Calculated properties

[r²SCAN+U] tetragonal AsMn₂O₆ [No. 136]: interband ε2 (0.5 eV) = 13, interband ε2 (0.75 eV) = 8.8, interband ε2 (1 eV) = 7.2, interband ε2 (1.25 eV) = 7.9, interband ε2 (1.5 eV) = 10, interband ε2 (2 eV) = 2.0
[DFT (r2SCAN)] monoclinic ordered In₀.₇₅Al₀.₂₅N [No. 8]: bulk modulus = 154 GPa
[DFT (r2SCAN)] CaLaNiZn [Amm2]: field gradient Vzz (Zn) = 4.44 ×10²¹ V/m², field gradient's asymmetry (Zn) = 0.49, quadrupole coupling size (Zn) = 13.1 MHz, highest NQR line (Zn) = 3.77 MHz
[DFT (r2SCAN)] La2HfIr4Si3 [P-4m2]: wavelength (dip in reflectance) = 520 nm, reflectance (dip in reflectance) = 41 %
[DFT (r2SCAN)] monoclinic GaLaNi₃Pd [No. 10]: mean Bader basin volume (La) = 20.0 Å³, mean Bader basin volume (Ni) = 13.3 Å³, mean Bader basin volume (Pd) = 19.3 Å³, mean Bader basin volume (Ga) = 13.8 Å³
[hybrid DFT (HSE06)] triclinic C₇H₅KO₅S [No. 2]: calculated least direct gap = 4.70 eV, calculated band gap with spin-orbit coupling = 4.63 eV
[DFT (r2SCAN)] tetragonal C₂CoSc [No. 129]: wavelength (dip in reflectance) = 410 nm, reflectance (dip in reflectance) = 40 %
[DFT (r2SCAN)] CaLa2Pd4Al3 [P-4m2]: interband ε2 (3 eV) = 7.4, interband ε2 (5 eV) = 6.1
[r²SCAN shifted to the HSE06 gap] monoclinic ClH₂NdO₂ [No. 11] (remark: 4f levels left out): onset of direct absorption at 1 per μm = 7.11 eV, calculated onset above band gap = 0.66 eV, onset of direct absorption at 10 per μm = 7.52 eV, direct absorption at 589 nm = 0.00 per μm, efficiency of an ideal solar cell 0.5 μm thick by direct absorption = 0.0 %
[DFT (r2SCAN)] Ba2AgGa [P4/mmm]: nearest neighbours (Ba–Ag) = 3.53 Å, nearest neighbours (Ba–Ga) = 3.53 Å
[hybrid DFT (HSE06)] monoclinic Cl₂CrHg [No. 12]: calculated least direct gap = 2.89 eV, calculated band gap with spin-orbit coupling = 2.72 eV
[DFT (r2SCAN)] cubic S₈Sc₆Y [No. 225]: wavelength (dip in reflectance) = 520 nm, reflectance (dip in reflectance) = 2 %